{"compound": "elementary step AlH3* + ScI3* → AlH3I* + ScI2* on Al/Sc-terminated Al3Sc(111)", "method": "rev-vdW-DF2", "remark": "the barrier may be too low, as DFT didn't follow the whole path", "Sc-I distance in the transition state (breaking bond) [Å]": 3.81, "Al-I distance in the transition state (forming bond) [Å]": 2.58, "magnitude of the transition state's imaginary frequency (rigid slab) [cm-1]": 25, "net Bader charge on the adsorbate in the transition state [e]": -0.87, "zero-point correction to the forward barrier [eV]": 0.05}